First-principles data

When substitutional F at the O site in amorphous Ga2O3 (Ga–O bond distances of 1.83, 1.93 and 1.95 Å at this oxygen site before the defect is introduced) is calculated with HISS (remark: a learned potential made the glass; not checked against measurements; one site in one model), the reaction energy of filling the O vacancy (negative if favourable) (from ½F2, charge 0 when empty and +1 when filled, Fermi level at the conduction band minimum) is -3.77 eV and the reaction energy of filling the O vacancy (negative if favourable) (from ½F2, charge +2 when empty and +1 when filled, Fermi level at the conduction band minimum) is -5.88 eV.
When polar orthorhombic (Pca21) ZrO2 with Lu on 6.25% of the cation sites and Ta on 6.25% of the cation sites (stress-free, one quasi-random Zr28Lu2Ta2O64 cell, uniform polarization reversal with the polar and spacer layers swapping roles) is calculated with DFT-LDA (remark: not checked against measurements), the energy of the reversed state relative to the start, with the dopants left in place is -1.0 meV per formula unit and the spontaneous polarization (half the charge switched along c) is 56.5 μC/cm².
We ran optB88-vdW//r2SCAN+rVV10 on the reaction MoF6 → MoF5* + F* at a full inhibitor layer of butanethiol (bound by BuSH → C4H9* + S* + ½ H2; 2.7 per nm²), less one molecule per cell, on clean tungsten (110) surface (simulation cell cross-section 1.48 nm²) (remark: not checked against measurements) and found that its reaction energy (from the separated reactants to the adsorbed products) is -3.82 eV.
When the gas-phase dissociative ionization e⁻ + SnMe3(CH2tBu) → SnMe3⁺ + CH2tBu + 2 e⁻ is calculated with B2GP-PLYP-D3(BJ)//ωB97X-D3(BJ) (remark: not checked against measurements), the thermochemical threshold energy at 0 K is 9.17 eV.
When V_Si in zircon-type ZrSiO4 (charge -1, spin 1/2, about C1 symmetry, nucleus: O with 1 Si at 1.63 Å and 2 Zr at 2.17 to 2.23 Å, 2.67 Å from the atom with the most spin) is calculated with DD-PBE0 on HSE06 geometries (remark: the state is in doubt), the isotropic ¹⁷O hyperfine coupling a is -6.66 MHz, the axial ¹⁷O hyperfine coupling b (A∥ = a + 2b) is -3.21 MHz, the quadrupole coupling eQVzz/h of ¹⁷O is -2.58 MHz and the net spin on the atom (in its Voronoi cell) is 0.016 electrons.
When tricarbonyl(trimethylenemethane)ruthenium adsorbed on a full inhibitor layer of (dimethylamino)trimethylsilane (bound by SiMe3(NMe2) + H* → SiC3H9* + C2H7N; 2.5 per nm²), less one molecule per cell, on amorphous Si2N2O surface model with NH2, OH and NH groups at respective areal densities of 1.7, 3.4 and 3.4 nm⁻² (simulation cell cross-section 1.18 nm²) is calculated with HSE06-D3(BJ)//r2SCAN+rVV10 (remark: not checked against measurements; one patch of a glass that a learned potential made; the slab has a lower form), the molecular adsorption energy (negative if bound) is -0.64 eV.
We ran ωB97X-D3(BJ) on gaseous SiMeBr⁻ (doublet, anion of: bromo(methyl)silicon) and found that its Si-C distance is 1.942 Å, its Si-Br distance is 2.425 Å and its Br-Si-C angle is 94 degrees.
We ran one-shot HSE06 on r2SCAN+rVV10 orbitals and geometries on a free-standing (101) slab of polar orthorhombic (Pca21) HfO2 with 8 cation layers (polar axis [001], F-substituted surfaces, 3 O per 36 Å² on each face exchanged for 2 F apiece) (remark: this method missed its lab check; it may have no barrier to the lower form; only metastable; the k-mesh can miss a band edge) and found that its ionisation energy (from the bulk band edge, polarization's positive face) is 9.64 eV and its ionisation energy (from the bulk band edge, polarization's negative face) is 11.22 eV.
When an unsupported orthorhombic TiO2(001) film (α-PbO2 type, Pbcn, 5 cation layers) (hkl relative to a 4.5 Å × 5.5 Å × 4.9 Å cell, unpassivated) is calculated with r2SCAN+rVV10 (remark: not checked against measurements), the polar displacement of the cations relative to the anions in the film's middle (in-plane magnitude) is 0.051 Å and the polar displacement of the cations relative to the anions in the film's middle (out-of-plane magnitude) is 0.000 Å.
When Li on Ge's site in α-GeTe (R3m) is calculated with HSE06 + a hydrogenic model with r2SCAN's band mass (remark: spin-orbit coupling matters here, and is left out; this method missed its lab check), the transition level above valence band (0/-1) is 0.00 eV and the transition level below conduction band (0/-1) is 0.73 eV.
When the gas-phase dissociative ionization e⁻ + MoO2(NMe2)2 → MoO2(NMe2) + NMe2⁺ + 2 e⁻ is calculated with ωB97M-V//ωB97X-D3(BJ) (remark: not checked against measurements; a ground state's spin is unsure; the ion is taken intact, though it has a lower isomer), the thermochemical threshold energy at 0 K is 12.07 eV.
When an In atom (bonded to 5 O; to 6 O without the defect; 3.31 Å from the defect) at interstitial H (charge +1; as a hydroxyl; nearest metals Ga at 2.4 Å, Zn at 2.5 Å, Ga at 3.2 Å, In at 3.3 Å and In at 3.6 Å) in amorphous In-Ga-Zn oxide (In:Ga:Zn = 1:1:2) is calculated with HSE06 on r2SCAN geometries (remark: such values missed their lab check, which had only other elements; a learned potential made the glass), the quadrupole coupling C_Q of ¹¹⁵In is 312 MHz.
When an O atom (bonded to 2 In and 2 Zn; 3.05 Å from the defect) at interstitial H (charge -1; as H on metal; nearest metals Zn at 1.7 Å, In at 1.9 Å, Zn at 2.3 Å, In at 2.7 Å and In at 3.3 Å) in non-crystalline In–Ga–Zn oxide with [In]:[Ga]:[Zn] = 3:1:1 is calculated with r2SCAN meta-GGA (remark: not checked against measurements; a learned potential made the glass; usually not the lowest form at this charge; includes a lasting rearrangement of the glass; without the cell's charged background, about 0.2 eV higher per unit of positive charge; with the core hole its sign may differ), the initial-state O 1s binding-energy shift (relative to its element's mean in the defect-free film) is -0.02 eV and the initial-state O 1s binding-energy shift (relative to the same atom without the defect) is -0.09 eV.
When a gain peak (mostly the O-H stretch of OH bonded to Hf) in the infrared difference spectrum (after less before, reacting groups only, field normal to the surface, 20 cm-1 line width) of the step O-HfCl3* + H2O → O-HfCl2(OH)* + HCl (earlier: HfCl4 binds at O-H and loses Cl as HCl) on hydroxylated α-Al2O3(0001) with a bridging OH density of 15.3 nm⁻² (supercell cross-section 1.4 nm²) is calculated with r2SCAN+rVV10 (remark: not checked against measurements; the product may have lower forms), the infrared intensity gained (per cell, as that of one line of the same height) is 43 km/mol.
We ran LAK on r2SCAN geometries on an O atom (bonded to 2 Ga and 1 Zn; 2.98 Å from the defect) at an O vacancy (charge 0; the missing O was bonded to 2 In and 1 Ga; nearest metals Ga at 1.4 Å, In at 1.7 Å, In at 2.3 Å, Ga at 3.3 Å and Zn at 3.8 Å) in low-density non-crystalline InGaZnO4 (mass density 4.75 g/cm³) (remark: such values missed their lab check; a learned potential made the glass) and found that its quadrupole coupling C_Q of ¹⁷O is 5.11 MHz.
We ran harmonic transition-state theory on optB88-vdW//rev-vdW-DF2 on CHNH2* → CNH2* + H* on Mo(110) (remark: the same calculation in rev-vdW-DF2 missed its lab check on barriers) and found that its log10 of the forward rate constant in s⁻¹ (200 °C) is 10.2, its log10 of the forward rate constant in s⁻¹ (300 °C) is 10.8, its log10 of the forward rate constant in s⁻¹ (400 °C) is 11.2 and its log10 of the backward rate constant in s⁻¹ (300 °C, per site at unit coverages) is 5.3.
When dissociative electron attachment to gas-phase InHCl2 yielding Cl⁻ and InHCl is calculated with ωB97M-V//ωB97X-D3(BJ) (remark: not checked against measurements), the thermochemical threshold energy at 0 K is 0.37 eV.
We ran RPBE//r2SCAN+rVV10 on the etch step *ReBr2 + *Br → ReBr3(g) (the Re is an adatom, and takes Br from the terrace) on Re(0001) with 3.8×10¹⁴ cm⁻² Br adsorbed on the terrace (1.05 nm^2 surface supercell) (remark: not checked against measurements; other bonds change too) and found that its activation barrier is 0.95 eV and its reverse barrier (from the adsorbed products) is 0.05 eV.
When HfOs2 Laves phase (r2SCAN-optimized geometry) is calculated with r2SCAN with spin–orbit coupling, the ballistic conductance per area (across the (0001) plane) is 0.455 ×10¹⁵ S/m², the ballistic conductance per area (across the (10-10) plane) is 0.289 ×10¹⁵ S/m², the ballistic conductance per area (across the (11-20) plane) is 0.291 ×10¹⁵ S/m² and the ballistic conductance per area (across the (10-11) plane) is 0.358 ×10¹⁵ S/m².
When AlH3Cl* → AlH2Cl* + H* on Ir(111) is calculated with r2SCAN+rVV10//rev-vdW-DF2 (remark: the same calculation in rev-vdW-DF2 missed its lab check; a bond is so stretched that an adsorbate may be little more than its pieces; no saddle was found on the path), the energy of the proposed path's top above the adsorbed reactant is 0.17 eV.
When V_OH defect (one H inside an O vacancy) in a-In-Ga-Zn-O with In:Ga:Zn = 3:2:1 (H bound to Ga/In at 1.69/1.91 Å, q = +1, no O closer to H than the one at 2.51 Å) is calculated with r2SCAN meta-GGA (remark: a learned potential made the glass; this method's wavenumbers just missed their lab check), the highest harmonic wavenumber of H is 1614 cm-1 and the Bader charge of H is -0.47 e.
We ran PBE0-D3(BJ)//ωB97X-D3(BJ) on the gas-phase dissociative electron attachment e⁻ + BCl2(OSiH3) → BCl(OSiH3)⁻ (rearranged) + Cl (remark: not checked against measurements) and found that its thermochemical threshold energy at 0 K is 2.50 eV.
When the gas-phase ion-pair formation e⁻ + SnCl3(NC4H8) → SnCl3⁻ + NC4H8⁺ (rearranged) + e⁻ (ligand: pyrrolidino) is calculated with B2GP-PLYP-D3(BJ)//ωB97X-D3(BJ) (remark: not checked against measurements), the thermochemical threshold energy at 0 K is 3.60 eV.
We ran HSE06 (partly with r2SCAN force constants) + T-matrix and Boltzmann transport on interstitial Mg in beta-Si3N4 (P63/m) (charge +2, no free-carrier scattering, 1e20 defects/cm³) (remark: the same calculation in r2SCAN missed its lab check on dopants that give free carriers; the defect's scattering is probably a little low; this method makes the pure crystal's conductivity far too high; rough, as an atom is too loosely held to be harmonic) and found that its mean phonon-defect scattering rate (2 THz) is 0.60 ns⁻¹, its mean phonon-defect scattering rate (3 THz) is 65 ns⁻¹, its mean phonon-defect scattering rate (4 THz) is 6.6 ns⁻¹, its mean phonon-defect scattering rate (6 THz) is 35 ns⁻¹, its mean phonon-defect scattering rate (8 THz) is 68 ns⁻¹ and its mean phonon-defect scattering rate (12 THz) is 36 ns⁻¹.
When interstitial molecular O2 in amorphous indium zinc oxide (In:Zn = 1:3) (at a void-edge site hosting molecular O2 (S = 1) at q = 0, one O coordinated to Zn at 2.30 Å and the other to no metal) is calculated with HSE06 (relaxed in HSE06) (remark: a learned potential made the glass; not checked against measurements, and a related check on crystals missed; one site in one model), the effective correlation energy U is 0.23 eV.
When LiNi2P2 (I4/mmm) (r2SCAN-optimized geometry) is calculated with HSE06 + Boltzmann transport with a constant mean free path (remark: the same calculation in r2SCAN missed its lab check), the apparent carrier density from the size of the mean Hall coefficient at 295 K is 5.87 ×10²² cm⁻³ and the Hall mobility at 295 K per nm of mean free path is 0.941 cm²/(V s).
We ran optB88-vdW//rev-vdW-DF2 on the reaction Rh(cod)(Cp)* → Rh(cyclo[CCHCHCHCH])(cod)* + H* on Rh(111) precovered with 5.1 O per nm² (1.57 nm² cell, cod: 1,5-cyclooctadiene) (remark: the same calculation in rev-vdW-DF2 missed its lab check on clean surfaces' barriers; the barrier may be too high, as the path starts above the reactants' lowest state) and found that its activation barrier from the adsorbed reactant is 0.56 eV and its energy of the transition state less that on the clean surface, both relative to the gas is 0.09 eV.
We ran r2SCAN meta-GGA on interstitial O in amorphous In-Ga-O with an In/Ga atomic ratio of 1/5 (where at net charge 0 the defect is a peroxide dumbbell, its two O ends bound to Ga at 1.91/2.07 Å and 1.98/2.29 Å respectively) (remark: a learned potential made the glass; not checked against measurements, and a related check on crystals missed; a single hole may be bound too weakly; one site in one model) and found that its transition level below conduction band (0/-1) is 0.79 eV, its transition level below conduction band (-1/-2) is 1.10 eV, its transition level above valence band (0/-1) is 1.30 eV and its transition level above valence band (-1/-2) is 0.99 eV.
When the gas-phase reaction SeCl(NMe2) → SeCl + NMe2 is calculated with CCSD(T)//PBE0-D3(BJ) (remark: not checked against measurements), the bond dissociation enthalpy at 298 K is 234.2 kJ/mol.
We ran ωB97M-V//ωB97X-D3(BJ) on the gas-phase dissociative electron attachment e⁻ + Ir(hfac)(cod) → Ir(hfac)⁻ + cod (cod: 1,5-cyclooctadiene, hfac: hexafluoroacetylacetonato) (remark: not checked against measurements; spin-contaminated) and found that its thermochemical threshold energy at 0 K is 3.34 eV.
We ran GGA-PBEsol on the (775) surface of Cu (Fm-3m) (miscut from (111), without reconstruction) (remark: not checked against measurements) and found that its work function is 4.8 eV. As measured, Cu (Fm-3m) has a work function of 4.65 eV (clean metal electrode).
We ran r2SCAN+rVV10//rev-vdW-DF2 on CH3CH2CH3 on (010)-oriented ScSi with a mixed Sc/Si terminating layer (crystal axes chosen so that c < a < b) (remark: the same calculation in rev-vdW-DF2 missed its lab check on binding energies; the program warned about an electronic state) and found that its harmonic free energy of adsorption at 10 Pa (200 °C) is 0.62 eV, its harmonic free energy of adsorption at 10 Pa (300 °C) is 0.86 eV and its harmonic free energy of adsorption at 10 Pa (400 °C) is 1.09 eV.